DFT results

transition-state theory on HSE06-D3(BJ)//r2SCAN+rVV10 gives the reaction MoOF3* + H2 → MoHOF2* + HF on amorphous Si3N4 with 4.3 NH2 and 4.3 NH per nm², carrying the product of N-H* + MoOF4 → N-MoOF3* + HF (1.16 nm² cell, gas at 10 Pa) (remark: not checked against measurements; an unconfirmed saddle; its edge-sharing tetrahedra may be unusually reactive; one patch of a glass that a learned potential made; the slab has a lower form; with estimated vibrations) a log10 of the net rate per site in s⁻¹, ignoring competing reactions (150 °C) of -14.2, a log10 of the net rate per site in s⁻¹, ignoring competing reactions (250 °C) of -10.7, a log10 of the net rate per site in s⁻¹, ignoring competing reactions (350 °C) of -8.4 and a log10 of the net rate per site in s⁻¹, ignoring competing reactions (450 °C) of -6.6.

transition-state theory on ωB97M-V//r2SCAN+rVV10 predicts that the reaction C2H5S* → C2H4 + S* + H* at a full inhibitor layer of ethanethiol (bound by EtSH + OH* → C2H5S* + H2O; 4.5 per nm²) on a-Al2O3 with a surface OH coverage of 7.2 per nm² (1.11 nm² cell) (remark: r2SCAN+rVV10 missed its lab check on layers' densities and losses; one patch of a glass that a learned potential made; the slab has a lower form; with estimated vibrations) has a log10 of the net rate per site in s⁻¹, ignoring competing reactions (150 °C) of -16.5, a log10 of the net rate per site in s⁻¹, ignoring competing reactions (250 °C) of -10.8, a log10 of the net rate per site in s⁻¹, ignoring competing reactions (350 °C) of -6.9 and a log10 of the net rate per site in s⁻¹, ignoring competing reactions (450 °C) of -4.0.

transition-state theory on rev-vdW-DF2//r2SCAN+rVV10 gives the reaction Ru(EtCp)2 → C14H17Ru* + H* (by C-H scission; Ru(EtCp)2 = bis(ethylcyclopentadienyl)ruthenium) at a full inhibitor layer of pyridine (bound by pyridine → C5H4N* + ½ H2; 4.7 per nm²), less one molecule per cell, on clean W(110) surface (1.48 nm² cell, gas at 10 Pa) (remark: not checked against measurements; assumes that the H is carried off; the inhibitors move aside, over an unknown barrier; with estimated vibrations) a log10 of the net rate per site in s⁻¹, ignoring competing reactions (150 °C) of -2.4, a log10 of the net rate per site in s⁻¹, ignoring competing reactions (250 °C) of -2.3 and a log10 of the net rate per site in s⁻¹, ignoring competing reactions (350 °C) of -2.2.

transition-state theory on optB88-vdW//r2SCAN+rVV10 predicts that the reaction OH* + phenol → OPh* + H2O on a-SiO2 with a surface OH coverage of 4.1 per nm² (1.45 nm² cell, gas at 10 Pa) (remark: r2SCAN+rVV10 missed its lab check on sticking probabilities; one patch of a glass that a learned potential made; the adsorbed and transition states count from slightly different forms of the surface; the slab has a lower form) has a log10 of the net rate per site in s⁻¹, ignoring competing reactions (150 °C) of -3.7, a log10 of the net rate per site in s⁻¹, ignoring competing reactions (250 °C) of -2.5, a log10 of the net rate per site in s⁻¹, ignoring competing reactions (350 °C) of -2.2 and a log10 of the net rate per site in s⁻¹, ignoring competing reactions (450 °C) of -1.9.

transition-state theory on rev-vdW-DF2//r2SCAN+rVV10 gives the reaction Ru(EtCp)(NC4H4) → Ru(EtCp)* + NC4H4* (Ru(EtCp)(NC4H4) = (ethylcyclopentadienyl)(pyrrolyl)ruthenium) at a full inhibitor layer of bis(dimethylamino)dimethylsilane (bound by SiMe2(NMe2)2 → SiC6H17N2* + ½ H2; 1.9 per nm²) on clean Ru(0001) surface (1.57 nm² cell, gas at 10 Pa) (remark: not checked against measurements; from a constrained structure, not a true saddle; the inhibitors move aside, over an unknown barrier; the top may be a constrained point on the way into the layer; with estimated vibrations) a log10 of the net rate per site in s⁻¹, ignoring competing reactions (150 °C) of -13.5, a log10 of the net rate per site in s⁻¹, ignoring competing reactions (250 °C) of -11.2 and a log10 of the net rate per site in s⁻¹, ignoring competing reactions (350 °C) of -9.8.

transition-state theory on optB88-vdW//r2SCAN+rVV10 predicts that the reaction [C5H4N]* + Ru(dmbd)(CO)3 → [C5H4N]Ru(dmbd)(CO)2* + CO (Ru(dmbd)(CO)3 = tricarbonyl(2,3-dimethylbutadiene)ruthenium) at a full inhibitor layer of pyridine (bound by pyridine → C5H4N* + ½ H2; 4.7 per nm²), less one molecule per cell, on bare Cu(111) (1.48 nm² cell, gas at 10 Pa) (remark: not checked against measurements; from a constrained structure, not a true saddle; the final products' energy is unknown; with estimated vibrations) has a log10 of the net rate per site in s⁻¹, ignoring competing reactions (150 °C) of -37.7, a log10 of the net rate per site in s⁻¹, ignoring competing reactions (250 °C) of -31.2 and a log10 of the net rate per site in s⁻¹, ignoring competing reactions (350 °C) of -26.7.

transition-state theory on r2SCAN+rVV10 predicts that the reaction O-H* + Hf(OtBu)4 → O-Hf(OtBu)3* + tBuOH (Hf(OtBu)4 = tetrakis(tert-butoxo)hafnium) at a full inhibitor layer of acetylacetone (enol) (bound by Hacac + OH* → C5H7O2* + H2O; 3.3 per nm²), less one molecule per cell, on a-HfO2 with a surface OH coverage of 6.7 per nm² (1.19 nm² cell, gas at 10 Pa) (remark: not checked against measurements; a surface atom is drawn up, over an unknown barrier; an unconfirmed saddle; crowded by its periodic images; one patch of a glass that a learned potential made; with estimated vibrations) has a log10 of the net rate per site in s⁻¹, ignoring competing reactions (150 °C) of -21.0, a log10 of the net rate per site in s⁻¹, ignoring competing reactions (250 °C) of -18.5 and a log10 of the net rate per site in s⁻¹, ignoring competing reactions (350 °C) of -16.9.

transition-state theory on HSE06-D3(BJ)//r2SCAN+rVV10 predicts that the reaction PH3 → PH2* + H* (opening one of the surface's Si-Si bonds) on H-terminated Si(100)-(2×1), one H per surface dimer atom (1.18 nm² cell, gas at 10 Pa) (remark: r2SCAN+rVV10 missed its lab check on sticking probabilities; the product can fall back, so it assumes a further step that takes 1 s) has a log10 of the net rate per site in s⁻¹, ignoring competing reactions (150 °C) of -13.1, a log10 of the net rate per site in s⁻¹, ignoring competing reactions (250 °C) of -10.4, a log10 of the net rate per site in s⁻¹, ignoring competing reactions (350 °C) of -8.6 and a log10 of the net rate per site in s⁻¹, ignoring competing reactions (450 °C) of -8.5.